{"compound": "silanol-terminated SiO2 (α-cristobalite, (101) face) with 4.9 single ≡Si–OH sites per nm²", "system": "C atom (in C5H14OSbSeSi; bonded to 3 H and C) of the adsorbed product of the step O-Sb(OEt)2* + Se(SiMe3)2 → O-Sb(OEt)(Se(SiMe3))* + SiMe3(OEt) (earlier: Sb(OEt)3 binds at O-H and loses OEt as EtOH), θ = 0.61 nm⁻²", "method": "PBEsol ΔSCF on r2SCAN+rVV10 geometries", "remark": "its lab check passed, but had no case like this; the product may have lower forms; less sure, as electrons probably drifted into a level that the hole pulls down", "binding energy E_b of the carbon 1s level with respect to the vacuum level of the surface without adsorbates (calibrated to one measured line) [eV]": 290.26}
{"compound": "bare (111)-oriented copper surface", "system": "C atom (bonded to O and Ni, and to Cu of the surface; one of 3 alike) of intact adsorbed Ni(CO)4, θ = 1.14 nm⁻²", "method": "PBEsol ΔSCF on r2SCAN+rVV10 geometries", "remark": "its lab check passed, but had no case like this", "binding energy of the C 1s photoemission line (zero at the Fermi level, calibrated using one measured line) [eV]": 286.11}